Calculated properties

With r²SCAN+rVV10, we obtain for substitutional manganese on the rhodium site in Ru2RhAl3 (P4/mmm) (1/4 substitution) a substitution energy E_sub of 1.4 eV.
With HSE06+D3(BJ), we obtain for substitutional scandium on the tantalum site (site 1 of 2) in 4H(b)-TaSe2 (1/16 substitution) (remark: doubtful: the cells may differ in a second way, such as a distortion that only some of them made, so their differences needn't come from the stated change) a substitution energy E_sub of -2.3 eV.
With DFT-PBEsol, we obtain for Zr substituting for Sc in ScPtNiSn (F-43m) (1 in 8) a substitution energy E_sub of 0.4 eV.
Calculations on P substituting for Ge (next to 3 Si and 1 Sn) in SnSi5Ge6 (P2) (1 in 12) with LDA+SOC (remark: doubtful: it includes the strain energy of another functional's geometry) yield a substitution energy E_sub of 0.2 eV.
With hybrid DFT (HSE06), we obtain for As substituting for Se (site 2 of 2) in Mg2SeTe (Cm) (1 in 12) a substitution energy E_sub of 2.9 eV.
With DFT (r2SCAN), we obtain for Pb substituting for Sc in Sc3GaO6 (R-3) (1 in 12) a substitution energy E_sub of 8.2 eV.
With DFT-PBEsol, we obtain for substitutional scandium on the strontium site in SrCa3Mg (Pm-3m) (1/6 substitution) a substitution energy E_sub of 0.5 eV.
Calculations on substitutional silicon on the gallium site (next to 3 As and 1 P) in Ga3Al3P2As4 (Pmm2) (1/6 substitution) with DFT-PBEsol yield a substitution energy E_sub of 1.3 eV.
With DFT (r2SCAN), we obtain for substitutional tungsten on the germanium site (6-fold site) in γ-Ge3N4 (1/24 substitution) a substitution energy E_sub of 1.3 eV.
Calculations on Co substituting for Ni (site 1 of 2) in Ti6Ni7Al16 (Fm-3m) (1 in 7) with DFT (r2SCAN) yield a substitution energy E_sub of 0.2 eV.
Calculations on substitutional copper on the nickel site in SrNi2Al9 (P6/mmm) (1/12 substitution) with BEEF-vdW yield a substitution energy E_sub of 1.6 eV.
With r²SCAN+D3(BJ), we obtain for substitutional phosphorus on the sulfur site (site 2 of 2) in Cd5OS4 (I-4m2) (1/12 substitution) (remark: doubtful: it includes the strain energy of another functional's geometry) a substitution energy E_sub of 2.7 eV.
Calculations on Ca substituting for Ba in BaMg2 (P63/mmc) (1 in 12) with PET-OMat-S (machine-learned potential) yield a substitution energy E_sub of 0.0 eV.
Calculations on substitutional aluminum on the silicon site in La2Ru2GeSi (P4mm) (1/4 substitution) with vdW-DF2 (remark: doubtful: it includes the strain energy of another functional's geometry) yield a substitution energy E_sub of 0.1 eV.
Calculations on substitutional hafnium on the barium site in rhombohedral BaBiO3 (R-3) (1/8 substitution) with r²SCAN+SOC yield a substitution energy E_sub of -1.6 eV.
Calculations on substitutional rubidium on the strontium site in SrIn2SnO6 (R3) (1/4 substitution) with mBEEF (remark: doubtful: it includes the strain energy of another functional's geometry) yield a substitution energy E_sub of 5.6 eV.
Calculations on substitutional indium on the gallium site in BaGaAl (P4/nmm) (1/8 substitution) with r²SCAN+D3(BJ)-ATM yield a substitution energy E_sub of 0.2 eV.
Calculations on Au substituting for Zn (next to 4 Ca and 4 Sr) in SrCa3Zn2 (P4mm) (1 in 8) with DFT (r2SCAN) yield a substitution energy E_sub of -1.2 eV.
With DFT (r2SCAN), we obtain for substitutional thallium on the indium site in In6Ga2PtO8 (Fm-3m) (1/12 substitution) a substitution energy E_sub of 1.5 eV.
Calculations on substitutional lanthanum on the barium site in Ba2ScRuO6 (Fm-3m) (1/6 substitution) with MACE-MPA-0 (machine-learned potential) (remark: not the ground state) yield a substitution energy E_sub of -1.9 eV.
With DFT-PBEsol, we obtain for substitutional carbon on the nitrogen site (4-fold site) in LaTaN2O (Fmm2) (1/12 substitution) a substitution energy E_sub of 3.8 eV.
With hybrid DFT (HSE06), we obtain for substitutional bromine on the selenium site in a sheet of PtSSe (1/12 substitution) (remark: doubtful: a missing or small moment may come from starting with too little spin, or none) a substitution energy E_sub of 1.5 eV.
Calculations on Sb substituting for P (site 2 of 3) in Ga4NP3 (R3m) (1 in 12) with SevenNet-l3i5+D3(BJ) (machine-learned potential) yield a substitution energy E_sub of 1.3 eV.
Calculations on substitutional rhenium on the nickel site in L12 Ni3Ge (1/24 substitution) with r²SCAN+rVV10 yield a substitution energy E_sub of 1.7 eV.